the [Hf(C6H4NO2)(OH)5]²⁻ dianion in the aqueous phase (pentagonal bipyramidal, singlet, ligand bound by 1 carboxyl O and 1 ring N; ligand, in any protonation state: picolinate) was studied in ωB97M-V/SMD//B3LYP-D4 with 12 explicit outer waters, where its summed IAO partial charge of the outer waters equals -0.79 e.
Within r2SCAN+rVV10, an O atom (in C2H3O2; bonded to C, and to Zr of the surface) of reacted acetic acid (split into C2H3O2 (on Zr) and H (on O)) on hydroxylated monoclinic ZrO2(001) surface (7.5 bridging OH/nm²) (coverage = 0.93/nm2) (remark: other products may be lower) is found to have a d(O–C) of 1.28 Å, a d(O–Zr_surf) of 2.19 Å and a perpendicular height above the outermost heavy atom of the adsorbate-free substrate of 0.8 Å.
the transition state of the gas-phase protolysis AlH(CH3)2 + (CH3)3CNH2 → AlH((CH3)3CNH)(CH3) + CH4 (singlet path) was studied in ωB97X-D3(BJ), where its length of the breaking Al–C bond equals 2.17 Å, its Mayer bond order of the scissile aluminum–carbon bond equals 0.59, its length of the breaking H–N bond equals 1.36 Å, its Mayer bond order of the scissile hydrogen–nitrogen bond equals 0.36, its forming Al–N bond length equals 1.91 Å and its Mayer bond index for the forming Al-N bond equals 0.69.
Within HSE06, the complex formed by a Li substitutional on Mg and a Li substitutional on Mg in B1 magnesium monoxide (defect charge -1, electron spin 1/2, point symmetry close to C_2v) (remark: HSE06, which gave the structure, may spread the hole too far) is found to have a total spin population on the Li atoms of 0.00 electrons, a total spin population on the Mg atoms of -0.01 electrons and a total spin population on the O atoms of 1.02 electrons.
The complex formed by the Al vacancy and a Si substitutional on Al in w-aluminium nitride (charge -1, spin 1/2, about C1 symmetry, nucleus: Al with 4 N at 1.87 to 1.90 Å, 1.87 Å from the atom with the most spin, the higher in isotropic coupling's size of 2 such) was studied in r2SCAN on HSE06 geometries, where its ²⁷Al C_Q equals 3.89 MHz and its Voronoi spin population of the atom equals -0.003 electrons.
Within ωB97M-V//ωB97X-D3(BJ), the gas-phase ligand exchange Ti(N(CH3)2)2Cl2 + Al(CH3)3 → Ti(N(CH3)2)2(CH3)Cl + Al(CH3)2Cl is found to have an Eckart tunneling correction factor for the highest transition state at 100 °C of 1, an Eckart tunneling correction factor for the highest transition state at 200 °C of 1, an Eckart tunneling correction factor for the highest transition state at 300 °C of 1 and an Eckart tunneling correction factor for the highest transition state at 400 °C of 1.
Within r2SCAN+rVV10//rev-vdW-DF2, hydrogen abstraction from N2H4* by hfac* yielding NH2NH* and Hhfac* on the (100) face of rhodium (Hhfac: hexafluoroacetylacetone (enol), hfac: hexafluoroacetylacetonate) (remark: the same calculation in rev-vdW-DF2 missed its lab check; a lower minimum lies just before the saddle) is found to have a barrier height from the separately adsorbed reactants of 0.09 eV.
Within optB86b-vdW, a two-layer stack of CdI2-type ZnBr2 atop PtSe2 in antiparallel AbC AcB order (site letters run upward, cations lowercase and anions uppercase, layers constrained to equal in-plane lattice constants) (remark: not checked against measurements) is found to have an electrostatic potential difference (vacuum above minus vacuum below) of 241.8 mV, an interlayer shear mode of rigid layers of 13.8 cm^-1 and an interlayer breathing frequency ω_LB in the rigid-layer model of 25.7 cm^-1.